* 4H-zinc sulphide, Br at the S position (BrS) (site 1 of 2), 1 in 16: DFT-HSE06 substitution energy E_sub 2.5 eV
* CaV2O6 (calcium metavanadate) [C2/m, monoclinic], W at the vanadium position (W_V), 1 in 6: DFT-PBEsol (remark: doubtful) substitution energy E_sub 1.3 eV
* ScLiNa2Cl6 [R3, rhombohedral], Sr at the Na position (SrNa) (site 2 of 2), 1 in 6: DFT-PBEsol substitution energy E_sub -0.5 eV
* rock-salt gallium telluride, Br at the Te position (BrTe), 1 in 27: MACE-MPA-0 (machine-learned potential) substitution energy E_sub -0.7 eV